{"formula": "Sb-site-doped GaSb (F-43m) with 2.7×10²⁰ S atoms per cm³ (1.56% of that sublattice)", "case": "periodic array of neutral dopants, at the undoped r2SCAN+rVV10 lattice, no spin-orbit coupling", "xc": "r2SCAN", "remark": "the same calculation in HSE06 missed its lab check; the sampled k-points may miss some valleys", "upward shift of the absorption onset energy (pristine host, same electron density, uniform neutralising background) [eV]": 0.454, "m*_opt (undoped host + jellium, same electron concentration) [m0]": 0.152, "unscreened ω_p of the jellium-compensated pristine host at equal electron concentration [eV]": 1.58}
{"formula": "single interstitial Na atom in a-Mo2C", "case": "relaxed from the largest voids, mean over sites", "xc": "r2SCAN", "remark": "a learned potential made the glass", "atoms-in-molecules (AIM) charge on Na at the saddle of the easiest diffusion jump [e]": 0.72, "V_B(Na) at the TS of the lowest-E_a hop [Å³]": 6.4, "magnetic moment on Na at the transition state for the lowest-energy-barrier hop [Bohr magnetons]": 0, "shortest interatomic distance to Na at the saddle point of the minimum-barrier jump [Å]": 2.28}
{"formula": "monoclinic HfO2", "sg": "P21/c", "case": "Pd on Hf's site, charge +1, spin 1/2, about C1 symmetry, nucleus: O with 3 Hf at 2.03 to 2.16 Å, 2.94 Å from the atom with the most spin", "xc": "HSE06", "¹⁷O HFC principal value A_ii (lowest in magnitude) [MHz]": 0.53, "¹⁷O principal hyperfine coupling constant (middle by magnitude) [MHz]": 0.81, "¹⁷O HFC principal value A_ii (greatest in magnitude) [MHz]": -13.9, "core-polarisation term of the isotropic ¹⁷O HFCC [MHz]": 3.97}
{"formula": "non-crystalline In-Zn oxide of metal composition In:Zn = 5:1", "case": "O atom (neighbours Zn at 1.93 Å (which has 4 O), In at 2.07 Å (6 O), In at 2.10 Å (5 O)), defect-free, quenched sample 6, 1 eV broadening, energy scale calibrated to ZnO's measured peak", "xc": "r2SCAN with half a core hole", "remark": "not checked against measurements; a learned potential made the glass", "peak absorption cross section at the oxygen K edge (1st peak out of 3) [Mb]": 0.99, "O K-edge XAS peak cross-section (peak 2 of 3) [Mb]": 0.78, "absolute height of the 3rd of 3 oxygen K-edge absorption peaks [Mb]": 0.80}